DFT results

ZrTiGeSi3 (space group C2) was studied in PET-OMat-S (machine-learned potential), where its lowest zone-center optical phonon frequency (negative if imaginary) equals 133.6 cm^-1.

Bi2Pb2O7 (space group Fd-3m) was studied in MACE-MPA-0 (machine-learned potential), where its lowest zone-center optical phonon frequency (negative if imaginary) equals -53.67 cm^-1.

hcp Rh (space group P63/mmc) (uniaxial strain ∥ [11-20]: +1.6%) was studied in PBE, where its lowest zone-center optical phonon frequency (negative if imaginary) equals 147.4 cm^-1.

Within PET-OMAD-S+D3(BJ) (machine-learned potential), MgCdZnTe3 (space group P3m1) is found to have a lowest zone-center optical phonon frequency (negative if imaginary) of 17.54 cm^-1.

Within MACE-MPA-0 (machine-learned potential), Pt4GeSi (space group C2/m) (remark: doubtful) is found to have a lowest zone-center optical phonon frequency (negative if imaginary) of 74.77 cm^-1.

Ge3Si (space group P3m1) (+1.2% biaxial strain in the (0001) plane) was studied in PBEsol, where its lowest zone-center optical phonon frequency (negative if imaginary) equals 49.44 cm^-1.

Within PET-OMat-S (machine-learned potential), Cd3ZnS4 (space group P-43m) is found to have a lowest zone-center optical phonon frequency (negative if imaginary) of 56.99 cm^-1.

Cd3MgZn2O6 (space group P31m) (uniaxial strain ∥ [11-20]: -0.5%) was studied in PBEsol, where its lowest zone-center optical phonon frequency (negative if imaginary) equals 68.15 cm^-1.